GGA-PBEsol predicts that a (110)-oriented CaGeSr surface [F-43m] (13.0 Å film) has a surface energy per unit area of 0.7 J/m².
HSE gives Cs substituting for Ra (CsRa) in Al₂RaTe₄ [I422] (1 in 4) a substitution energy E_sub of 3.0 eV.
r²SCAN+rVV10 gives CaCoF₄ [I4₁/a] (remark: doubtful) an electron effective mass of 8.95 m₀.
r²SCAN predicts that Ti substituting for W (site 1 of 2) in W4MoC5 [P-6m2] (1 in 16) has a substitution energy E_sub of 0.1 eV.
PBEsol+DMFT gives Co substituting for Cr (CoCr) (4-fold site) in Cr₅CuSe₈ [I-4m2] (1 in 10) a largest screened d-shell local moment in the paramagnetic phase of 3.913 μB and a maximum instantaneous local moment of a d shell of 4.068 μB.
r²SCAN+rVV10 predicts that a neutral vanadium-on-Co antisite in CoS₃V [P2₁/m] (30-atom cell, from the pure elements) (remark: doubtful) has a defect formation energy of -1.6 eV.
HSE gives La3Al2Ga2 [Immm] a N(E) within ~0.4 eV of E_F of 0.644 states/eV per atom, a Voigt–Reuss–Hill shear modulus of 35.55 GPa, a Young's modulus (Voigt–Reuss–Hill average) of 87.44 GPa, a maximum zone-centre vibrational frequency of the computational cell of 307.1 1/cm, a mixing enthalpy with respect to Immm La₃Ga₄ and Immm La₃Al₄ of 1.630 meV per atom and a ν_H of 0.230.
r²SCAN gives a (001) slab of Ga₂Ni₂Sr (about 9 Å thick (on the ordered crystal's own axes)) a vacuum work function of 3.6 eV.
r²SCAN gives the (100) surface of Cd2HgSSe2 [I-4m2] (4.3 Å film) a CBM depth below vacuum of 3.9 eV.
r²SCAN gives Pb₆Se₄SnTe₃ [Cm] a length of lattice vector a of 7.726 angstrom, a b of 4.461 angstrom and a c lattice constant of 25.61 angstrom.
r²SCAN predicts that Al substituting for Cd (AlCd) (site 1 of 5) in Cd₅Se₆Zn [P1] (1 in 10) has a length of lattice vector a of 4.262 angstrom, a b of 7.006 angstrom, a c lattice constant of 11.33 angstrom, a mean dopant–neighbour distance over the 4 closest atoms of 2.450 angstrom and a change in average atomic volume of -0.297 %.
HSE gives a neutral missing Nb atom (VNb) (site 4 of 7) in Nb₁₅Ta [Cmmm] (32-atom cell) a N(E) within ~0.4 eV of E_F of 1.137 states/eV per atom.